DFT results

Compound; Symmetry; Case; Theory; Electron effective mass [electron masses]
ordered W0.5Mo0.5S1.75Se0.25; Cm, No. 8; (100) in-plane biaxial strain of +1.2%; GFN1-xTB (tight binding); 0.82